B3LYP-D4/C-PCM with no outer waters predicts that aqueous [Pb(CH2N5)(H2O)4]⁺ (roughly square pyramidal, singlet, ligand bound by 1 ring N; ligand, in any protonation state: 5-aminotetrazolate) has a bond distance between the lead centre and the N donor in the ligand ring of 2.467 Å, a shortest lead–water bond length of 2.608 Å and a d_max(Pb–OH2) of 2.631 Å.